single Ru atom adsorbed on a pseudomorphic Ag bilayer on W(110) | RPBE (remark: the same calculation in r2SCAN+rVV10 missed its lab check on metal adatoms; a lower site may have been missed; the adatom is partly embedded, or the surface buckles under it; probably depends on the cell's size; the added element's arrangement is assumed) | adsorption energy from the free atom (negative if bound) -2.247 eV